Calculated properties

[LDA (VWN)] Ta4CN3 (space group Cmmm, orthorhombic): density of states within about 0.2 eV of the Fermi level = 0.349 states/eV per atom
[DFT-LDA] Ni2CN (space group P4/mmm): density of states within about 0.2 eV of the Fermi level = 0.768 states/eV per atom, mean Fermi velocity = 3.435 10⁵ m/s
[optB88-vdW] W7Mo (space group P-4m2): density of states within about 0.2 eV of the Fermi level = 0.348 states/eV per atom
[DFT-LDA] PdNiGe2 (space group P21/m), -0.75% uniaxial strain along [010]: density of states within about 0.2 eV of the Fermi level = 0.353 states/eV per atom
[WC] V4Zn5 (space group I4/mmm), +1.6% biaxial strain in the (001) plane, other dimensions held: density of states within about 0.2 eV of the Fermi level = 0.696 states/eV per atom
[DFT-LDA] TiAl intermetallic (space group Cmcm, orthorhombic), in the HfAl lattice: density of states within about 0.2 eV of the Fermi level = 0.902 states/eV per atom, mean Fermi velocity = 3.053 10⁵ m/s
[DFT-LDA] PtSeTe (space group P3m1, trigonal): density of states within about 0.2 eV of the Fermi level = 0.343 states/eV per atom, mean Fermi velocity = 5.482 10⁵ m/s
[DFT (PBE)] B2 MnHg (remark: not the ground state): density of states within about 0.2 eV of the Fermi level = 0.781 states/eV per atom, mean Fermi velocity = 4.371 10⁵ m/s, spin polarisation near the Fermi level = -58.42 %, largest spin moment on one atom = 3.853 μB [measured: ordered moment 3.7 μB (powder, for Mn, neutron diffraction)]